First-principles data

Within dielectric-dependent PBE0, the a-Ga0.6Y0.4O1.5/SiGe interface (remark: a learned potential made the glass; this method failed its lab check) is found to have a calculated insulator gap of 5.309 eV.
I41md TaP(101) on P-1 In4Sn3O12(01-1) was studied in r2SCAN+rVV10, where its shortest distance across equals 2.00 Å and its interface dipole equals 0.11 eV.